Relaxed structures from a DFT study of these cases:
- an O vacancy with added NH near the interface of orthorhombic Hf0.5Zr0.5O2(100) on amorphous Al2O3
- an O vacancy near the interface of orthorhombic Hf0.5Zr0.5O2(100) on amorphous Al2O3

They can include metastable forms and reference structures, such as a clean host or a free molecule. Learned potentials proposed many of the starting structures, and made any amorphous part.

A periodic cell (Al54HHf25NO180Zr25, charge +3, net moment 1 μB), relaxed in HSE06:
286
Lattice="11.3069 0 0 0.0483 11.343 0 0 0 24.4208" pbc="T T T"
O 6.204 1.581 0.112
O 7.093 3.96 0.093
O 3.61 8.174 0.104
O 7.499 8.691 0.097
O 4.479 10.762 0.084
O 1.378 3.393 0.185
O 4.687 4.488 0.23
O 8.614 6.109 0.161
O 10.053 10.086 0.367
O 8.928 2.182 0.452
O 11.12 6.465 0.517
O 1.795 10.994 0.512
Zr 6.4 11.09 0.931
Zr 4.132 6.379 1.038
Zr 1.899 1.633 1.134
Zr 8.855 4.261 1.137
Zr 11.081 8.332 1.207
Hf 1.06 5.068 1.409
Hf 3.226 9.729 1.441
Hf 9.847 0.623 1.528
Hf 5.526 3.034 1.456
Hf 7.529 7.218 1.482
O 3.765 1.821 1.815
O 8.143 10.956 1.96
O 10.627 4.053 2.079
O 1.515 8.611 2.063
O 5.902 6.206 2.238
O 9.431 7.929 2.408
O 0.388 1.151 2.484
O 2.778 5.65 2.52
O 5.061 10.219 2.458
O 7.287 3.419 2.58
O 6.039 1.218 2.713
O 3.831 8.007 2.724
O 1.604 3.405 2.788
O 8.343 5.676 2.782
O 10.546 10.288 2.836
O 0.364 6.412 3.099
O 7.082 8.558 3.087
O 2.625 10.962 3.1
O 9.371 1.779 3.196
O 4.864 3.958 3.212
Zr 4.32 0.644 3.695
Zr 8.775 9.67 3.663
Zr 11.119 2.903 3.754
Zr 6.567 5.134 3.834
Zr 2.09 7.431 3.757
Hf 9.858 6.384 4.04
Hf 7.534 1.857 4.059
Hf 3.053 4.094 4.091
Hf 5.306 8.658 4.052
Hf 0.78 10.912 4.06
O 3.17 2.034 4.629
O 0.945 8.879 4.64
O 7.715 11.128 4.622
O 9.995 4.357 4.668
O 5.437 6.624 4.709
O 0.136 1.295 5.115
O 2.399 5.837 5.121
O 9.201 8.116 5.073
O 4.674 10.398 5.099
O 6.916 3.553 5.202
O 5.8 1.307 5.39
O 1.29 3.562 5.401
O 8.075 5.846 5.366
O 3.541 8.129 5.373
O 10.356 10.388 5.402
O 8.835 2.061 5.813
O 4.327 4.312 5.839
O 11.111 6.596 5.795
O 6.61 8.875 5.782
O 2.072 11.109 5.817
Zr 10.996 8.648 6.336
Zr 6.506 10.899 6.343
Zr 1.933 1.799 6.363
Zr 8.729 4.104 6.37
Zr 4.213 6.368 6.372
Hf 9.969 0.638 6.67
Hf 5.48 2.894 6.729
Hf 0.935 5.164 6.679
Hf 7.75 7.441 6.669
Hf 3.237 9.711 6.686
O 3.76 1.752 7.293
O 10.55 4.029 7.302
O 6.061 6.312 7.265
O 1.509 8.61 7.287
O 8.314 10.848 7.285
O 0.428 1.14 7.725
O 2.698 5.681 7.705
O 9.514 7.976 7.749
O 7.257 3.436 7.795
O 5.022 10.228 7.758
O 1.571 3.407 8.042
O 8.428 5.708 7.977
O 3.86 7.976 8.003
O 10.661 10.217 7.985
O 6.111 1.19 8.089
O 0.354 6.323 8.447
O 7.17 8.576 8.428
O 9.388 1.796 8.464
O 4.889 4.053 8.466
O 2.672 10.851 8.482
Zr 4.338 0.61 8.994
Zr 11.057 2.904 9.003
Zr 6.621 5.187 8.973
Zr 2.059 7.434 8.961
Zr 8.892 9.706 8.979
Hf 3.051 4.099 9.268
Hf 9.855 6.403 9.329
Hf 5.362 8.638 9.302
Hf 0.798 10.88 9.254
Hf 7.598 1.907 9.395
O 5.4 6.607 9.819
O 3.272 2.071 9.925
O 0.957 8.876 9.94
O 7.777 11.19 9.902
O 10.002 4.379 9.979
O 2.439 5.814 10.234
O 0.21 1.257 10.299
O 6.937 3.615 10.409
O 9.284 8.133 10.42
O 4.767 10.377 10.451
O 8.049 5.884 10.552
O 10.329 10.465 10.596
O 1.33 3.598 10.737
O 3.537 8.166 10.697
O 5.836 1.327 10.87
O 6.73 8.883 10.994
O 8.912 2.062 11.135
O 4.35 4.343 11.143
O 11.162 6.657 11.184
O 2.131 11.032 11.173
Zr 1.9 1.708 11.457
Zr 4.153 6.339 11.5
Zr 6.688 10.812 11.531
Zr 8.666 4.149 11.646
Zr 11.043 8.788 11.616
Hf 0.903 5.192 11.953
Hf 7.85 7.406 11.958
Hf 3.344 9.69 12.001
Hf 10.079 0.676 12.136
Hf 5.33 2.909 12.051
O 5.816 6.854 12.439
O 10.531 4.192 12.641
O 3.516 1.998 12.674
O 2.517 6.144 12.741
O 8.458 10.769 12.699
O 1.554 8.676 12.803
O 0.464 1.689 12.904
O 7.102 3.18 12.963
O 8.232 5.673 13.099
O 9.63 8.071 13.106
O 11.054 10.365 13.102
O 5.873 0.144 13.447
N 5.142 10.383 13.35
O 3.896 8.251 13.731
O 7.3 8.429 13.703
O 9.518 1.992 13.854
Al 11.039 3.028 13.924
O 1.489 3.892 13.952
Al 8.732 9.529 14.049
O 2.767 10.66 13.978
O 4.437 3.791 14.138
Al 2.206 7.292 14.093
Al 5.706 7.661 14.066
Al 2.963 2.843 14.155
Al 1.091 9.91 14.222
H 2.717 0.264 14.304
Al 7.997 2.66 14.359
O 0.355 6.38 14.373
Al 10.194 7.328 14.708
Al 7.731 5.634 14.798
O 5.972 6.008 14.845
Al 4.233 9.749 15.092
Al 6.469 0.129 15.181
Al 4.47 5.14 15.235
O 2.44 1.672 15.258
O 2.819 5.916 15.305
O 1.544 8.45 15.317
O 7.043 1.711 15.425
O 8.19 4.05 15.413
Al 1.031 5.033 15.39
O 10.107 9.011 15.358
O 7.905 10.446 15.359
O 10.893 3.878 15.574
O 5.479 8.502 15.605
O 8.924 6.595 15.693
O 0.722 10.949 15.659
O 5.027 11.22 15.926
Al 1.619 0.854 16.519
O 3.244 9.824 16.562
Al 11.031 9.888 16.619
Al 9.467 3.905 16.684
O 4.416 4.847 16.976
Al 2.193 8.566 17.005
Al 8.284 10.216 17.073
Al 7.389 1.962 17.15
O 1.222 5.248 17.21
Al 6.177 8.102 17.162
O 9.131 2.247 17.278
O 7.909 8.562 17.448
O 6.681 6.392 17.458
O 9.864 10.824 17.495
Al 2.954 5.643 17.593
Al 4.304 10.928 17.567
O 7.288 0.251 17.693
O 0.462 1.408 17.744
Al 8.594 6.82 17.733
O 2.758 0.591 17.842
O 6.474 3.209 17.753
O 3.133 7.356 17.812
O 0.734 9.131 17.846
Al 5.941 4.808 17.92
O 9.083 5.034 17.97
O 5.359 9.391 18.016
Al 10.12 1.117 18.312
O 10.357 7.138 18.259
Al 0.23 5.839 18.599
O 5.052 0.329 19.002
Al 1.631 1.086 19.175
Al 0.05 8.312 19.338
Al 6.861 0.127 19.43
O 3.132 5.332 19.367
O 1.236 6.983 19.492
O 1.698 2.841 19.75
O 5.868 4.876 19.677
O 8.014 6.746 19.721
Al 5.032 9.178 19.705
O 10.224 2.145 19.796
O 10.885 4.744 19.805
Al 3.071 7.234 19.825
O 8.832 0.205 19.895
O 5.03 7.436 19.887
O 3.251 9.182 19.885
O 0.51 11.18 19.945
Al 9.078 5.116 19.998
O 9.826 8.881 20.146
O 6.839 1.628 20.344
O 8.123 3.701 20.319
Al 3.068 3.862 20.297
O 4.461 2.818 20.383
Al 0.115 3.211 20.436
Al 6.333 6.394 20.352
O 6.441 10.053 20.369
O 2.744 0.531 20.498
Al 4.42 1.068 20.457
Al 6.285 3.354 20.549
Al 8.62 1.986 20.628
Al 10.246 10.576 20.646
Al 2.056 10.232 20.75
O 0.821 8.939 20.972
Al 8.912 7.681 21.167
O 9.328 5.982 21.593
O 3.035 7.17 21.811
O 4.981 0.297 21.97
O 2.51 4.295 21.963
O 7.734 8.691 22.032
O 0.227 2.767 22.139
O 6.423 6.227 22.088
Al 6.305 10.319 22.118
O 6.266 3.494 22.334
O 8.753 2.05 22.392
Al 0.262 8.12 22.417
O 2.765 10.101 22.424
O 10.275 10.57 22.395
O 0.464 6.366 22.451
O 5.285 8.89 22.516
Al 2.118 5.906 22.654
Al 3.584 8.561 22.802
Al 1.792 2.986 22.943
O 9.859 7.991 22.908
Al 3.623 0.141 23.115
Al 6.574 7.773 23.097
Al 10.062 6.003 23.308
O 2.724 1.603 23.41
Al 10.189 2.474 23.408
Al 6.057 4.966 23.424
Al 8.826 9.579 23.398
O 7.419 10.874 23.388
Al 7.347 2.471 23.455
O 10.033 4.224 23.793
O 0.797 8.952 23.835
Al 0.22 10.688 23.809
O 11.119 1.101 24.237
O 5.912 6.684 24.334
O 2.408 5.83 24.38

A periodic cell (Al54HHf25NO180Zr25, charge +2), relaxed in HSE06:
286
Lattice="11.3069 0 0 0.0483 11.343 0 0 0 24.4208" pbc="T T T"
O 6.215 1.588 0.112
O 7.104 3.966 0.092
O 3.617 8.175 0.119
O 7.513 8.69 0.111
O 4.483 10.771 0.098
O 1.376 3.398 0.169
O 4.695 4.492 0.237
O 8.623 6.113 0.164
O 10.07 10.081 0.383
O 8.94 2.186 0.453
O 11.13 6.461 0.515
O 1.805 10.998 0.519
Zr 6.412 11.098 0.938
Zr 1.908 1.645 1.133
Zr 8.867 4.264 1.141
Zr 4.142 6.382 1.051
Zr 11.096 8.321 1.218
Hf 1.072 5.069 1.411
Hf 9.861 0.625 1.538
Hf 5.538 3.038 1.463
Hf 7.545 7.221 1.497
Hf 3.239 9.734 1.457
O 3.774 1.828 1.812
O 8.154 10.963 1.962
O 10.641 4.051 2.075
O 1.527 8.616 2.072
O 5.915 6.208 2.247
O 9.444 7.932 2.415
O 0.405 1.154 2.486
O 2.789 5.654 2.524
O 5.077 10.222 2.466
O 7.301 3.422 2.579
O 6.05 1.223 2.712
O 3.844 8.01 2.734
O 1.619 3.41 2.785
O 8.359 5.678 2.789
O 10.553 10.301 2.852
O 0.374 6.418 3.095
O 7.096 8.56 3.097
O 2.641 10.962 3.11
O 9.386 1.785 3.197
O 4.877 3.963 3.216
Zr 4.337 0.647 3.707
Zr 8.79 9.67 3.683
Zr 11.136 2.905 3.764
Zr 6.583 5.136 3.848
Zr 2.102 7.436 3.771
Hf 7.55 1.857 4.066
Hf 3.066 4.097 4.102
Hf 9.875 6.382 4.058
Hf 5.321 8.661 4.068
Hf 0.795 10.913 4.075
O 3.185 2.038 4.63
O 0.954 8.879 4.647
O 7.728 11.13 4.624
O 10.009 4.355 4.67
O 5.456 6.628 4.717
O 0.15 1.296 5.117
O 2.415 5.84 5.128
O 9.215 8.115 5.08
O 4.689 10.402 5.106
O 6.933 3.552 5.198
O 5.811 1.311 5.381
O 1.306 3.564 5.402
O 8.092 5.844 5.378
O 3.554 8.135 5.375
O 10.373 10.386 5.416
O 8.848 2.057 5.816
O 4.342 4.314 5.846
O 11.132 6.595 5.798
O 6.623 8.875 5.794
O 2.09 11.111 5.822
Zr 1.953 1.801 6.377
Zr 8.738 4.099 6.391
Zr 4.227 6.375 6.386
Zr 11.007 8.647 6.36
Zr 6.515 10.908 6.362
Hf 9.981 0.634 6.688
Hf 5.495 2.891 6.735
Hf 0.958 5.165 6.699
Hf 7.753 7.437 6.691
Hf 3.257 9.716 6.705
O 3.779 1.744 7.3
O 10.569 4.028 7.311
O 6.07 6.297 7.276
O 1.526 8.617 7.295
O 8.323 10.846 7.288
O 0.448 1.138 7.723
O 2.725 5.682 7.718
O 9.524 7.967 7.747
O 7.264 3.429 7.784
O 5.04 10.226 7.77
O 1.607 3.405 8.034
O 8.432 5.693 7.989
O 3.886 7.975 7.992
O 10.662 10.217 8
O 6.137 1.174 8.056
O 0.374 6.321 8.447
O 7.177 8.554 8.449
O 9.406 1.794 8.469
O 4.908 4.023 8.487
O 2.689 10.848 8.491
Zr 4.379 0.602 9.015
Zr 11.097 2.887 9.006
Zr 6.62 5.177 9.006
Zr 2.097 7.438 8.974
Zr 8.884 9.715 9.015
Hf 3.082 4.08 9.304
Hf 9.863 6.413 9.322
Hf 5.373 8.611 9.344
Hf 0.818 10.848 9.266
Hf 7.61 1.867 9.401
O 5.384 6.583 9.842
O 0.938 8.857 9.927
O 7.76 11.161 9.921
O 3.288 2.049 9.951
O 10.084 4.382 10.02
O 2.436 5.8 10.243
O 0.209 1.225 10.29
O 7 3.597 10.387
O 9.271 8.132 10.41
O 4.774 10.363 10.465
O 8.086 5.857 10.557
O 10.316 10.461 10.617
O 1.334 3.536 10.675
O 3.523 8.152 10.654
O 5.822 1.336 10.78
O 6.721 8.847 11.048
O 8.927 2.031 11.15
O 11.127 6.669 11.135
O 4.363 4.34 11.199
O 2.135 10.991 11.183
Zr 1.881 1.644 11.461
Zr 4.111 6.389 11.594
Zr 11.038 8.779 11.623
Zr 6.624 10.805 11.618
Zr 8.679 4.114 11.65
Hf 0.839 5.16 11.794
Hf 7.848 7.362 11.961
Hf 5.293 2.839 12.057
Hf 3.41 9.679 12.07
Hf 10.066 0.64 12.176
O 5.909 6.717 12.403
O 3.443 2.036 12.691
O 10.59 4.173 12.664
O 2.397 5.935 12.757
O 1.499 8.549 12.801
O 8.43 10.723 12.755
O 0.446 1.684 12.918
O 7.072 3.156 12.942
O 8.29 5.61 13.111
O 9.633 8.045 13.104
O 11.094 10.35 13.091
O 5.698 0.418 13.316
N 5.266 10.295 13.29
O 3.916 7.909 13.366
O 7.335 8.227 13.823
O 9.491 2.013 13.87
O 2.807 10.496 13.94
Al 11.021 3.02 13.982
Al 5.65 7.62 14.003
Al 2.149 7.179 14.059
Al 8.668 9.452 14.078
Al 2.969 2.794 14.213
Al 1.15 9.841 14.179
O 1.473 3.718 14.256
O 4.438 3.709 14.258
Al 7.951 2.664 14.36
O 0.339 6.379 14.475
H 2.694 0.61 14.573
Al 10.149 7.281 14.714
Al 7.683 5.653 14.774
Al 6.404 0.12 14.932
O 5.922 6.003 14.852
Al 4.18 9.945 15.063
O 2.564 1.383 15.2
Al 4.446 5.116 15.268
O 2.806 5.885 15.338
O 1.686 8.419 15.298
O 7.806 10.42 15.325
O 7.044 1.649 15.403
O 8.067 4.056 15.424
O 10.047 8.965 15.368
Al 0.976 5.005 15.465
O 5.201 8.479 15.527
O 10.772 3.935 15.615
O 0.693 10.869 15.616
O 8.894 6.551 15.724
O 5.076 11.261 15.93
Al 1.763 0.531 16.577
Al 10.963 9.868 16.591
O 3.096 10.099 16.584
Al 9.345 3.96 16.685
O 4.397 4.844 17.011
Al 2.219 8.64 16.981
Al 8.198 10.239 17.036
Al 7.347 1.924 17.123
Al 6.065 8.11 17.063
O 9.102 2.262 17.236
O 1.212 5.245 17.255
O 6.607 6.423 17.446
O 7.811 8.576 17.382
O 9.806 10.834 17.462
Al 2.944 5.693 17.573
Al 4.374 11.024 17.587
O 0.538 1.256 17.688
O 6.461 3.193 17.747
Al 8.525 6.847 17.724
O 7.286 0.258 17.762
O 3.136 7.415 17.793
O 0.711 9.143 17.811
O 2.899 0.783 17.903
Al 5.938 4.804 17.918
O 8.961 5.054 18.002
O 5.277 9.403 17.95
Al 10.16 1.153 18.177
O 10.32 7.137 18.265
Al 0.218 5.858 18.614
O 5.086 0.28 19.079
Al 1.668 1.121 19.189
Al 0.039 8.331 19.326
O 3.127 5.375 19.364
Al 6.916 0.112 19.501
O 1.226 7.009 19.483
O 10.219 2.107 19.715
O 1.675 2.871 19.73
O 5.887 4.893 19.677
O 7.979 6.792 19.721
Al 5.01 9.223 19.663
O 10.848 4.736 19.779
Al 3.063 7.266 19.829
O 5.003 7.476 19.885
O 3.229 9.213 19.875
O 8.785 0.172 20.025
Al 9.042 5.134 19.977
O 0.54 11.196 19.975
O 9.826 8.9 20.143
O 8.136 3.692 20.328
Al 3.06 3.889 20.278
Al 6.304 6.43 20.347
O 6.824 1.641 20.369
O 4.455 2.841 20.378
Al 0.079 3.201 20.406
O 6.447 10.006 20.371
O 2.757 0.561 20.533
Al 4.442 1.088 20.488
Al 8.622 1.97 20.624
Al 6.294 3.37 20.553
Al 10.259 10.59 20.668
Al 2.05 10.256 20.767
O 0.818 8.948 20.974
Al 8.903 7.699 21.156
O 9.318 5.998 21.574
O 3.028 7.184 21.817
O 5.001 0.289 21.986
O 2.502 4.3 21.953
O 0.215 2.757 22.111
O 6.406 6.24 22.085
O 7.739 8.7 22.051
Al 6.323 10.294 22.123
O 6.267 3.506 22.338
O 8.761 2.057 22.391
O 0.463 6.368 22.445
Al 0.265 8.126 22.418
O 2.773 10.105 22.434
O 10.302 10.564 22.416
O 5.29 8.889 22.551
Al 2.117 5.909 22.657
Al 3.588 8.564 22.817
Al 1.783 2.982 22.924
O 9.863 7.991 22.909
Al 3.634 0.143 23.122
Al 6.582 7.772 23.112
Al 10.06 6.008 23.298
O 2.728 1.607 23.403
Al 10.191 2.475 23.41
Al 6.06 4.974 23.43
Al 8.839 9.579 23.415
O 7.43 10.871 23.398
Al 7.354 2.48 23.453
O 10.035 4.228 23.781
O 0.809 8.944 23.842
Al 0.239 10.684 23.826
O 11.129 1.104 24.24
O 5.925 6.68 24.343
O 2.418 5.833 24.381

A periodic cell (Al54HHf25NO180Zr25, charge +2), relaxed in HSE06:
286
Lattice="11.3069 0 0 0.0483 11.343 0 0 0 24.4208" pbc="T T T"
O 6.203 1.591 0.108
O 7.098 3.967 0.086
O 3.612 8.178 0.113
O 7.513 8.686 0.098
O 4.478 10.774 0.089
O 1.375 3.397 0.177
O 4.69 4.495 0.233
O 8.62 6.109 0.166
O 10.061 10.082 0.377
O 8.934 2.184 0.457
O 11.125 6.464 0.519
O 1.797 10.997 0.516
Zr 6.403 11.104 0.937
Zr 4.138 6.385 1.045
Zr 1.904 1.641 1.132
Zr 8.861 4.261 1.142
Zr 11.09 8.327 1.216
Hf 1.068 5.071 1.412
Hf 9.854 0.625 1.534
Hf 5.531 3.044 1.459
Hf 7.54 7.222 1.488
Hf 3.233 9.737 1.45
O 3.77 1.831 1.811
O 8.148 10.963 1.96
O 10.637 4.056 2.075
O 1.522 8.62 2.07
O 5.911 6.209 2.237
O 9.438 7.934 2.413
O 0.398 1.156 2.483
O 2.786 5.658 2.522
O 5.071 10.227 2.462
O 7.295 3.426 2.573
O 6.045 1.227 2.709
O 3.839 8.017 2.734
O 1.614 3.414 2.788
O 8.353 5.682 2.787
O 10.548 10.3 2.85
O 0.371 6.424 3.096
O 7.09 8.563 3.091
O 2.635 10.969 3.104
O 9.382 1.79 3.193
O 4.872 3.967 3.212
Zr 4.332 0.652 3.705
Zr 8.781 9.674 3.677
Zr 11.13 2.908 3.76
Zr 6.577 5.144 3.843
Zr 2.099 7.44 3.769
Hf 7.546 1.863 4.06
Hf 3.062 4.103 4.098
Hf 9.869 6.391 4.051
Hf 5.316 8.666 4.066
Hf 0.791 10.916 4.072
O 3.183 2.044 4.628
O 0.957 8.885 4.648
O 7.727 11.137 4.622
O 10.008 4.364 4.662
O 5.447 6.633 4.708
O 0.149 1.302 5.114
O 2.41 5.847 5.125
O 9.214 8.124 5.079
O 4.686 10.408 5.104
O 6.931 3.559 5.189
O 5.809 1.317 5.378
O 1.306 3.57 5.404
O 8.088 5.855 5.37
O 3.557 8.139 5.386
O 10.377 10.392 5.418
O 8.849 2.066 5.808
O 4.343 4.326 5.836
O 11.126 6.604 5.798
O 6.624 8.884 5.787
O 2.09 11.117 5.82
Zr 1.946 1.806 6.375
Zr 8.741 4.11 6.377
Zr 4.229 6.379 6.387
Zr 11.008 8.655 6.362
Zr 6.516 10.914 6.357
Hf 9.979 0.643 6.683
Hf 5.492 2.902 6.726
Hf 0.955 5.175 6.691
Hf 7.763 7.451 6.685
Hf 3.252 9.722 6.708
O 3.774 1.766 7.295
O 10.567 4.039 7.296
O 6.076 6.313 7.262
O 1.525 8.621 7.298
O 8.325 10.852 7.285
O 0.444 1.147 7.72
O 2.72 5.689 7.711
O 7.264 3.444 7.768
O 9.528 7.98 7.753
O 5.039 10.236 7.768
O 1.588 3.419 8.046
O 8.446 5.711 7.978
O 3.877 7.987 8.023
O 10.664 10.228 8.008
O 6.132 1.19 8.052
O 7.182 8.572 8.44
O 9.403 1.809 8.456
O 4.904 4.048 8.471
O 0.378 6.333 8.451
O 2.688 10.866 8.485
Zr 4.372 0.624 9.007
Zr 11.071 2.916 9.007
Zr 6.644 5.183 8.981
Zr 2.086 7.441 8.986
Zr 8.885 9.723 9.016
Hf 3.073 4.089 9.285
Hf 9.874 6.413 9.335
Hf 5.38 8.643 9.343
Hf 0.818 10.88 9.265
Hf 7.609 1.889 9.392
O 5.418 6.598 9.823
O 3.261 2.067 9.93
O 0.976 8.881 9.941
O 7.774 11.187 9.91
O 10.018 4.386 9.975
O 2.474 5.813 10.241
O 0.207 1.263 10.284
O 7.006 3.619 10.365
O 9.312 8.139 10.422
O 4.776 10.391 10.448
O 8.068 5.899 10.551
O 10.343 10.471 10.622
O 1.332 3.609 10.737
O 3.58 8.175 10.733
O 5.819 1.357 10.777
O 6.756 8.887 11.016
O 8.918 2.051 11.137
O 4.387 4.315 11.173
O 11.195 6.662 11.177
O 2.138 11.038 11.183
Zr 1.874 1.701 11.458
Zr 4.177 6.332 11.512
Zr 8.661 4.147 11.636
Zr 11.073 8.796 11.632
Zr 6.637 10.837 11.607
Hf 0.914 5.196 11.964
Hf 7.869 7.416 11.96
Hf 5.291 2.826 12.095
Hf 3.414 9.742 12.057
Hf 10.057 0.669 12.157
O 5.828 6.882 12.442
O 10.538 4.205 12.633
O 3.447 2.024 12.691
O 8.436 10.761 12.727
O 2.537 6.146 12.757
O 1.558 8.68 12.827
O 0.436 1.699 12.908
O 7.08 3.178 12.939
O 8.239 5.657 13.086
O 9.672 8.072 13.097
O 11.048 10.374 13.123
O 5.738 0.454 13.315
N 5.229 10.372 13.26
O 3.906 8.281 13.738
O 7.389 8.304 13.783
O 9.493 2.019 13.854
Al 11.016 3.045 13.923
O 1.47 3.905 13.972
O 2.735 10.684 13.983
Al 2.205 7.313 14.093
Al 5.722 7.691 14.064
Al 8.723 9.517 14.068
Al 2.935 2.858 14.179
O 4.42 3.783 14.171
Al 1.089 9.917 14.231
H 2.705 0.284 14.303
Al 7.963 2.675 14.351
O 0.357 6.389 14.371
Al 10.195 7.333 14.706
Al 7.72 5.668 14.777
O 5.958 6.022 14.839
Al 6.402 0.144 14.958
Al 4.269 9.797 15.03
Al 4.465 5.152 15.236
O 2.421 1.688 15.28
O 2.814 5.931 15.325
O 1.522 8.454 15.33
O 7.847 10.472 15.315
O 7.029 1.69 15.397
O 8.141 4.071 15.401
Al 1.013 5.046 15.396
O 10.075 9.013 15.375
O 10.86 3.906 15.572
O 5.485 8.524 15.597
O 8.946 6.574 15.701
O 0.704 10.945 15.675
O 5.054 11.244 15.897
Al 1.624 0.836 16.523
O 3.264 9.841 16.518
Al 11.009 9.886 16.63
Al 9.42 3.938 16.662
O 4.421 4.868 16.98
Al 2.202 8.601 16.995
Al 8.242 10.252 17.024
Al 7.351 1.94 17.115
Al 6.183 8.12 17.141
O 9.105 2.266 17.234
O 1.213 5.252 17.213
O 7.913 8.585 17.423
O 6.683 6.411 17.453
O 9.837 10.848 17.484
Al 4.33 10.937 17.531
Al 2.949 5.664 17.574
O 7.302 0.267 17.733
O 0.471 1.414 17.741
O 6.473 3.211 17.738
Al 8.592 6.836 17.719
O 2.759 0.572 17.847
O 3.112 7.376 17.82
Al 5.951 4.816 17.908
O 0.732 9.144 17.854
O 9.05 5.043 17.976
O 5.356 9.393 18.006
Al 10.115 1.16 18.235
O 10.354 7.138 18.262
Al 0.227 5.838 18.604
O 5.052 0.322 18.998
Al 1.635 1.075 19.178
Al 0.052 8.314 19.343
O 3.121 5.335 19.356
Al 6.869 0.119 19.452
O 1.225 6.978 19.507
O 1.683 2.833 19.748
O 5.874 4.885 19.667
O 8.005 6.761 19.723
Al 5.015 9.187 19.69
O 10.194 2.118 19.764
O 10.87 4.727 19.791
Al 3.062 7.237 19.821
O 5.016 7.443 19.89
O 3.239 9.183 19.888
O 8.78 0.178 19.983
Al 9.063 5.115 19.986
O 0.515 11.18 19.966
O 9.832 8.882 20.151
O 8.118 3.693 20.321
Al 3.052 3.864 20.285
Al 6.325 6.406 20.347
O 6.807 1.633 20.356
O 4.449 2.826 20.374
Al 0.089 3.187 20.416
O 6.417 10.044 20.378
O 2.752 0.533 20.505
Al 4.431 1.071 20.451
Al 6.276 3.362 20.544
Al 8.598 1.968 20.63
Al 10.235 10.583 20.655
Al 2.053 10.235 20.757
O 0.827 8.934 20.98
Al 8.91 7.682 21.162
O 9.327 5.981 21.584
O 3.036 7.169 21.818
O 4.982 0.303 21.975
O 2.498 4.293 21.957
O 7.737 8.696 22.034
O 0.21 2.754 22.124
O 6.421 6.235 22.085
Al 6.302 10.318 22.123
O 6.253 3.506 22.331
O 8.742 2.054 22.395
Al 0.262 8.119 22.421
O 2.767 10.101 22.43
O 10.283 10.562 22.406
O 0.463 6.363 22.454
O 5.286 8.893 22.537
Al 2.118 5.903 22.656
Al 3.585 8.56 22.808
Al 1.776 2.981 22.931
O 9.859 7.985 22.91
Al 3.623 0.144 23.114
Al 6.58 7.776 23.1
Al 10.061 6.002 23.304
O 2.715 1.604 23.404
Al 7.335 2.484 23.446
Al 10.18 2.472 23.41
Al 6.056 4.976 23.424
Al 8.831 9.578 23.403
O 7.418 10.871 23.396
O 10.032 4.223 23.788
O 0.8 8.947 23.841
Al 0.225 10.684 23.817
O 11.119 1.1 24.236
O 5.916 6.687 24.334
O 2.414 5.832 24.382
